B4GaMn4 in Immm was studied in r2SCAN meta-GGA, where its maximum on-site magnetic moment equals 2.73 μ_B, its saturation magnetization equals 1.40 T, its magnitude of the spin polarization at the Fermi level equals 15 % and its E(lowest non-FM order) − E(FM) equals 5 meV per magnetic atom. tin diselenide in Pnma was studied in r2SCAN meta-GGA, where its bulk elastic modulus equals 29 GPa. Within r2SCAN meta-GGA, the (100) surface of Be2Ni5Ta in P4/nmm (spin polarization neglected) is found to have an E_surf of 2.87 J/m^2. Within DFT (PBEsol), B16Ga4Hf2Mg2Sc5 in R-3m is found to have a magnetization M of 0.00 μB/atom.